Calculated properties

SnCd2S2Se in I4mm, no. 107, -0.75% biaxial strain parallel to (110) | HSE06 hybrid DFT | computed band gap 0.00 eV
SeO2 in Pmc2_1, no. 26, -1% biaxial strain parallel to (010) | HSE06+D3 | strong optical absorption onset E_onset at 10 μm⁻¹ 5.691 eV | R at 589 nm 9.940 % | 589 nm refractive index 1.921 | imaginary part of the refractive index at 589 nm 0.000 | 193 nm refractive index 2.451 | imaginary part of the refractive index at 193 nm 0.921 [measured: unstrained SeO2 (P42/mbc): refractive index = 1.76 (at 589 nm)]